Simulation summary

According to r2SCAN+rVV10, the reaction SiH3CH3(g) → SiH2CH3* + H* (dissociative adsorption) at two neighbouring rebonded atoms at a step's foot (bare Si and bare Si) on clean Si(001)-(2×1) surface with rebonded SB step edges (lateral cell area of 4.73 nm²) (remark: this method missed its lab check on barriers; other bonds change too; the steps were kept buckled, though a level form with spins is lower in some methods) has an Ea (relative to the adsorbed state) of 0.29 eV.
According to ωB97M-V//r2SCAN+rVV10 with a CCSD(T) cluster correction, the reaction O-H* + AlMe3 → O-AlMe2* + CH4 (first ligand exchange) on α-cristobalite SiO2(101) with 4.9 single silanols per nm² (1.63 nm² cell) (remark: r2SCAN+rVV10 missed its lab check on barriers) has an Ea (relative to the adsorbed state) of 0.64 eV, a transition state energy with respect to the isolated reactants of -0.43 eV and an activation energy of the reverse reaction starting from the adsorbed products of 2.23 eV.